First-principles data

Task: estimate the DFT-r2SCAN result for the (10-14) surface of GdNiP (P63/mmc) (ending in NiP over 2 Gd).
Answer: surface energy 1.39 J/m2

Q: What does DFT-r2SCAN give for the (010) surface of Rb2Li2GeO4 (P-1) (ending in Li over Rb, O and O)?
A: The surface energy is 0.57 J/m2.

Task: estimate the DFT-r2SCAN result for a (110)-oriented surface of Ca$_{5}$MgZn$_{2}$ (I4/mcm, no. 140) (terminated by half a plane of Ca$_{2}$Mg$_{2}$, with 2 Ca beneath).
Answer: surface energy 0.72 J/m2

Task: estimate the DFT-r2SCAN result for the (131) surface of LaCoGe2 (Cmcm) (ending in Co over Ge).
Answer: surface energy 1.08 J/m2

Q: What does DFT-r2SCAN give for a (011)-oriented surface of Y$_{3}$Cu$_{4}$Sn$_{4}$ (Immm, no. 71) (YCu-terminated, with Sn beneath)?
A: The surface energy is 1.02 J/m2.

Task: estimate the DFT-r2SCAN result for a (110)-oriented surface of Pd$_{3}$Ag$_{2}$S (P4$_{1}$32, no. 213) (terminated by half a plane of Pd$_{2}$S$_{2}$, with Pd beneath).
Answer: surface energy 1.02 J/m2

Task: estimate the DFT-r2SCAN result for a (0001)-oriented surface of Nb$_{5}$Si$_{3}$ (P6$_{3}$/mcm, no. 193) (terminated by half a plane of Nb, with Nb$_{3}$Si$_{3}$ beneath).
Answer: surface energy 2.03 J/m2

Task: estimate the r2SCAN+U result for the (010) surface of CaMn2O4 (Pbcm) (ending in 2 O over 2 Mn).
Answer: surface energy 1.88 J/m2

Task: estimate the DFT-r2SCAN result for a (10$\bar{1}$1)-oriented surface of Sc$_{4}$PtAg$_{2}$In (R$\bar{3}$m, no. 166) (terminated by half a plane of In, with Sc beneath).
Answer: surface energy 1.38 J/m2

Task: estimate the r2SCAN+rVV10 result for a (100)-oriented surface of Ba$_{2}$AlS$_{4}$ (P$\bar{1}$, no. 2) (S-terminated, with AlS beneath).
Answer: surface energy 0.53 J/m2

Q: What does DFT-r2SCAN give for a (001)-oriented surface of Co$_{3}$GaAl$_{2}$ (P4/mmm, no. 123) (terminated by half a plane of Ga, with Co beneath)?
A: The surface energy is 2.50 J/m2.

Task: estimate the DFT-r2SCAN result for the (001) surface of BaIr2Si2 (P21/c) (ending in half a plane of Ba over Ir, Si, Ir, Si, Si, Ir, Si, Ir, 2 Ba and Ir).
Answer: surface energy 1.29 J/m2

Q: What does r2SCAN+rVV10 give for the (100) surface of Sb4(P2Se6)3 (P21/c) (ending in Se (out of 3 Se) over Sb, P, Se, 2 Se (out of 3 Se) and Se)?
A: The surface energy is 0.37 J/m2.

Q: What does DFT-r2SCAN give for a (021)-oriented surface of NiSbF (Pmmn, no. 59) (NiSb-terminated, with 2 F beneath)?
A: The surface energy is 0.31 J/m2.

Q: What does r2SCAN+U give for a (01$\bar{1}$2)-oriented surface of rhombohedral CuFeO$_{2}$ (O-terminated, with CuFe beneath)?
A: The surface energy is 0.76 J/m2.

Q: What does r2SCAN+rVV10 give for a (111)-oriented surface of Sr$_{4}$As$_{2}$Te (Fd$\bar{3}$m, no. 227) (terminated by half a plane of As, with Te beneath)?
A: The surface energy is 0.75 J/m2.

Q: What does r2SCAN+rVV10 give for the (1-10) surface of C8H8NO9Pr (P-1) (ending in half a plane of H over C, H, HO, 2 H, CO, C and CHO3)?
A: The surface energy is 0.55 J/m2.

Q: What does DFT-r2SCAN give for a (100)-oriented surface of SnV$_{4}$O$_{12}$ (C2, no. 5) (terminated by 2 O (out of 3 O), with O, O, V, V, O (out of 3 O) and O beneath)?
A: The surface energy is 0.49 J/m2.

Task: estimate the DFT-r2SCAN result for a (0001)-oriented surface of Ba$_{2}$MgC$_{6}$O$_{6}$N$_{6}$ (R$\bar{3}$, no. 148) (Ba-terminated, with C$_{3}$O$_{3}$N$_{3}$ beneath).
Answer: surface energy 0.39 J/m2

Q: What does DFT-r2SCAN give for the (110) surface of MgNi2O4 (I41/a) (ending in half a plane of Mg over O)?
A: The surface energy is 1.22 J/m2.

Q: What does DFT-r2SCAN give for a (100)-oriented surface of Ni$_{2}$Ge (Pnma, no. 62) (Ni-terminated, with Ni and Ge beneath)?
A: The surface energy is 1.37 J/m2.

Q: What does r2SCAN+rVV10 give for the (111) surface of AmSb (Fm-3m) (ending in half a plane of Sb over Am)?
A: The surface energy is 1.33 J/m2.

Q: What does DFT-r2SCAN give for the (10-12) surface of YAl2Ge2 (P-3m1) (ending in Ge over Al)?
A: The surface energy is 0.72 J/m2.

Q: What does DFT-r2SCAN give for a (100)-oriented surface of HfV$_{2}$O$_{7}$ (Pa$\bar{3}$, no. 205) (O-terminated, with V beneath)?
A: The surface energy is 0.57 J/m2.